Calculated properties

Crystal, Case, Method, Remark, Result
bare RuAl(110), "surface Ru atom (bonded to 6 Al and 4 Ru, and to Al of the adsorbate; level with the adsorbate-free surface's top heavy atom) beside reacted AlCl3 (split into AlCl2 (on Ru) and Cl (on Al and Ru)), coverage 1.00 per nm²", PBEsol ΔSCF on r2SCAN+rVV10 geometries, "its lab check passed, but had no case like this; its calibration, in a metal, may not carry over; other products may be lower", ruthenium 3d5/2 electron binding energy below the Fermi level after calibration against a single experimental peak 278.73 eV
clean Ru(0001), "surface Ru atom (bonded to 9 Ru, and to Ti and I of the adsorbate; level with the adsorbate-free surface's top heavy atom; one of 3 alike) beside reacted TiI4 (split into I3Ti (on Ru) and I (on Ru)), adsorption density 0.99 nm⁻²", r2SCAN ΔSCF on r2SCAN+rVV10 geometries, "its lab check passed, but had no case like this; other products may be lower", ruthenium 3d5/2 electron binding energy below the Fermi level after calibration against a single experimental peak 279.69 eV; XPS chemical shift of Ru 3d5/2 from the substrate component -0.30 eV; initial-state contribution to the substrate-referenced ruthenium 3d5/2 binding-energy shift -0.33 eV; Ru 3d5/2 core-level shift from the substrate line (final-state part only) 0.03 eV